MnFe<sub>14</sub>Ga [Cmmm] / r2SCAN / density ρ: 7.87 g cm⁻³ / E<sub>compound</sub> − E<sub>competing</sub> phases: 37 meV atom⁻¹ / cohesive energy (E<sub>coh</sub>): 4.46 eV/atom / total DOS at the Fermi energy: 0.71 per eV per atom